At the RPBE//r2SCAN+rVV10 level, the reaction PH3(g) → PH2* + H* (dissociative adsorption; PH2 goes to the Si atom and H to the Ge atom) at neighbouring atoms of two dimers in one row (bare Si and bare Ge) on 2×1-reconstructed clean Si(001) (2.36 nm² cell) (remark: not checked against measurements) shows an E_ads before reaction (negative = bound) of -0.67 eV.
According to HSE06-D3(BJ)//r2SCAN+rVV10 with a CCSD(T) cluster correction, the etch step (*Si)(*SiH)2SiH + HF(g) → (*Si)(*SiH)2SiF + H2(g) (HF replacing H) on Si(110), with one H on each top Si atom (1.25 nm² cell) (remark: not checked against measurements) has an adsorption energy E_ads before reaction (negative = exothermic) of -0.08 eV, an E_rxn (non-interacting products minus non-interacting reactants) of -0.91 eV, a final-state energy relative to the separated reactants (products still adsorbed) of -0.95 eV and a desorption energy of the gas-phase product of 0.04 eV.
According to rev-vdW-DF2//r2SCAN+rVV10, the etch step (*O)2SiF2 + NH3(g) → (*O)SiF2(NH2) + *OH (NH3 breaking the Si-O back bond) on α-quartz SiO2(0001) with 9.7 geminal silanols per nm² (1.44 nm² cell) (remark: not checked against measurements) has an adsorption energy E_ads before reaction (negative = exothermic) of -0.79 eV, a reaction energy ΔEr (product relative to isolated reactants) of 0.55 eV and a reaction energy E_rxn of product formation at the best site located, referenced to infinitely separated reactants of 0.03 eV.
According to ωB97M-V//r2SCAN+rVV10, the ligand transfer F* + SiCl3(CH3) → Cl* + SiFCl2(CH3), which hands Cl to the added Al atom (originally bonded to 5 F) on α-AlF3(01-12) with a single AlF3 ad-unit (1.92 nm² cell) (remark: not checked against measurements) has an E_ads before reaction (negative = bound) of -0.80 eV, an energy of the separated products relative to the separated reactants of -0.22 eV, an E(adsorbed products) − E(separated reactants) of -1.34 eV and an E_des of the gaseous product of 1.12 eV.
At the HSE06-D3(BJ)//r2SCAN+rVV10 level, the reaction BH3(g) → BH2* + H* (dissociative adsorption) at the two atoms of one dimer (bare Ge and bare Ge) on clean Ge(001)-(2×1) under −1.5% biaxial strain (2.48 nm² cell) (remark: not checked against measurements) shows an E_ads before reaction (negative = bound) of -1.43 eV.
At the RPBE//r2SCAN+rVV10 level, the reaction N-H* + Hf(NMe2)4 → N-Hf(NMe2)3* + HNMe2 (first ligand exchange) on GaN(10-10) with adsorbed NH2 (one per top Ga) and H (one per top N) (0.99 nm² cell) (remark: not checked against measurements) shows an E_ads before reaction (negative = bound) of 1.16 eV, a reaction energy with both reactants and products at infinite separation of 0.64 eV, an E_rxn at the most stable site found (separated products vs. separated reactants) of 0.51 eV, a reaction energy excluding product desorption (separated reactants to adsorbed products) of 1.77 eV and a product desorption energy of -1.14 eV.
According to ωB97M-V//r2SCAN+rVV10, the ligand transfer F* + Al(CH3)3 → CH3* + AlF(CH3)2, which hands CH3 to the added Hf atom (originally bonded to 6 F) on HfF4(100) with one added HfF4 unit (1.52 nm² cell) (remark: not checked against measurements) has an E_ads before reaction (negative = bound) of -1.40 eV, an energy of the separated products relative to the separated reactants of 0.18 eV, an E(adsorbed products) − E(separated reactants) of -1.74 eV and an E_des of the gaseous product of 1.92 eV.
At the RPBE//r2SCAN+rVV10 level, the reaction O-H* + AlCl3 → O-AlCl2* + HCl (first ligand exchange) on hydroxylated monoclinic HfO2(-111), with 2.3 terminal OH and 2.3 bridging OH per nm² (1.31 nm² cell) (remark: not checked against measurements; other bonds change too) shows an adsorption energy E_ads of the reactant (negative = exothermic) of -1.67 eV and an E_rxn (non-interacting reactants to non-interacting products) of -0.83 eV.
According to HSE06-D3(BJ)//r2SCAN+rVV10 with a ωB97M-V cluster correction, the etch step (*N)2SiF2 + MeOH(g) → (*N)SiF2(OCH3) + *NH (MeOH breaking the Si-N back bond; once the site has reacted with 1 HF; the site also has a dative bond to *NH2) on β-Si3N4(0001) with 6.0 NH2 and 6.0 NH per nm² (1.50 nm² cell) (remark: not checked against measurements) has an adsorption energy E_ads before reaction (negative = exothermic) of -0.55 eV.
At the RPBE//r2SCAN+rVV10 level, the reaction NH3(g) → NH2* + H* (dissociative adsorption) at two neighbouring atoms of a step's edge (bare C and bare C) on otherwise H-covered 4H-SiC(0001) with bilayer steps (2.62 nm² cell) (remark: not checked against measurements) shows an E_ads before reaction (negative = bound) of -0.63 eV and a ΔE_rxn from the separated reactants to the product of -2.19 eV.
At the rev-vdW-DF2//r2SCAN+rVV10 level, the reaction SiH4(g) + H* → SiH3* + H2(g) (exchange with a surface group; the molecule's Si atom gives one of its own H atoms to the leaving group, and takes the surface's) at a surface Si atom on H-covered Si0.75Ge0.25(001)-2×1, strained to the lattice of Si (−1.0%) (2.36 nm² cell) (remark: not checked against measurements; one random arrangement of the alloy) shows an E_ads before reaction (negative = bound) of -0.20 eV, a reaction energy with both reactants and products at infinite separation of -0.21 eV, a reaction energy excluding product desorption (separated reactants to adsorbed products) of -0.25 eV and a product desorption energy of 0.03 eV.